Simulation summary

## tetragonal Pd9Ni2Au [P4/mmm], neutral Au vacancy, 48-atom supercell, elemental reference states
MACE-MPA-0 (machine-learned potential) results
formation energy E_f: 1.40 eV

## Ca2Nb3O8 [C2/m], neutral O vacancy (next to 2 Nb), 26-atom cell, from the pure elements
r²SCAN+rVV10 results
remark: doubtful: a missing or small moment may come from starting with too little spin, or none
formation energy E_f: 6.19 eV

## trigonal Cs2SiH6 [P-3m1], (11-20) surface plane, thickness t = 5.7 Å
PBEsol+D3 results
IP: 3.14 eV

## rhombohedral Mg3Ag2Al7 [R-3m], Si-for-Al substitution (7-fold site), substituted fraction x = 1/28
r2SCAN meta-GGA results
remark: doubtful: the cells may differ in a second way, such as a distortion that only some of them made, so their differences needn't come from the stated change
a-axis lattice constant: 5.402 Å
unit-cell parameter c: 25.99 Å
relative variation of the volume per atom: -0.148 %

## monoclinic Au8Cu3 [C2/m], neutral H interstitial, supercell of 33 atoms, under copper-rich conditions
HSE06 hybrid DFT results
remark: doubtful: it includes the strain energy of another functional's geometry
formation energy E_f: 0.75 eV

## FePd3 [P63/mmc], neutral Fe-on-Pd antisite, 24-atom cell
r2SCAN meta-GGA results
density of states within about 0.4 eV of the Fermi energy: 0.632 states/eV per atom
spin polarization near EF: -49.88 %
net μ_spin per cell: 28.7 Bohr magnetons
maximum site-projected spin moment: 3.571 Bohr magnetons

## tetragonal CoPt2 [I4/mmm]
HSE06 hybrid DFT results
density of states within about 0.2 eV of the Fermi energy: 0.330 states/eV per atom
spin polarization near EF: -11.18 %
maximum site-projected spin moment: 2.404 Bohr magnetons

## rhombohedral PdAuIn [R-3m]
HSEsol+SOC results
density of states within about 0.2 eV of the Fermi energy: 0.347 states/eV per atom

## Ga4VO8 [C2/m], Co substituting for Ga (4-fold site), 1 in 8
GW (G0W0@r²SCAN) results
remark: doubtful
calculated width of the largest electronic gap close to EF: 1.733 eV

## Sc4O [C2/c]
r²SCAN+rVV10 results
density of states within about 0.4 eV of the Fermi energy: 1.337 states/eV per atom

## tetragonal Zn6S2Se3Te [P-4m2], neutral Zn vacancy (site 3 of 3), 24 atoms per supercell
r2SCAN meta-GGA results
remark: doubtful: the moment doesn't fit the electron count, so bands are partly filled on this k-mesh
net μ_spin per cell: 0.685 Bohr magnetons
maximum site-projected spin moment: 0.270 Bohr magnetons

## cubic K4Ta3BiO12 [Im-3m], neutral O self-interstitial, 40 atoms per supercell
HSE06 hybrid DFT results
calculated width of the largest electronic gap close to EF: 2.174 eV
calculated HOMO-LUMO energy gap ΔEHL: 2.174 eV

## monoclinic Ba2SrB2O6 [C2/m], neutral B vacancy, 33-atom supercell, elemental reference states
r2SCAN meta-GGA results
formation energy E_f: 10.99 eV

## rhombohedral Ti8C5 [R-3m], Sn-for-Ti substitution (3-fold site), substituted fraction x = 1/16
DFT (PBEsol) results
substitution energy: 2.03 eV

## monoclinic Y6Te3Se2 [C2/m], P-for-Se substitution, substituted fraction x = 1/6
r²SCAN+SOC results
remark: doubtful: it includes the strain energy of another functional's geometry
substitution energy: 0.02 eV

## tetrataenite (NiFe), Re-for-Ni substitution, dopant: Re, 25%
rMS-RPBEl results
remark: doubtful
density of states within about 0.4 eV of the Fermi energy: 0.880 states/eV per atom
spin polarization near EF: -7.50 %
net μ_spin per cell: 9.762 Bohr magnetons
maximum site-projected spin moment: 2.307 Bohr magnetons

## KNa2P [Fm-3m], (110) surface, 10.1 Å film
DFT (PBEsol) results
IP: 2.62 eV

## trigonal Ti4CP2N [P-3m1], S-for-P substitution, substituted fraction x = 1/8
HSE06 hybrid DFT results
density of states within about 0.4 eV of the Fermi energy: 0.286 states/eV per atom

## cubic Pd13Te3 [Fd-3m], Cu-for-Pd substitution (next to 1 Te), substituted fraction x = 1/26
HISS results
density of states within about 0.4 eV of the Fermi energy: 0.393 states/eV per atom

## monoclinic Sr3Ga2As4 [C2/m], Zn-for-Ga substitution, substituted fraction x = 1/6
SevenNet-0 (machine-learned potential) results
substitution energy: 0.17 eV

## tetragonal Ni9ZnSi2 [P4/mmm], neutral Ni antisite on the Si site, 48-atom supercell, elemental reference states
r2SCAN meta-GGA results
formation energy E_f: 2.06 eV

## trigonal Hf2VN3 [P-3m1], W-for-vanadium substitution, substituted fraction x = 1/4
HSE06 hybrid DFT results
remark: doubtful
density of states within about 0.4 eV of the Fermi energy: 0.316 states/eV per atom

## ZrNi5Al4 [P4/mmm]
DFT (PBEsol) results
B0: 167 GPa

## Pd2AuSi4 [R-3m], Al substituting for Si (7-fold site), 1 in 28
r2SCAN meta-GGA results
density of states within about 0.4 eV of the Fermi energy: 0.299 states/eV per atom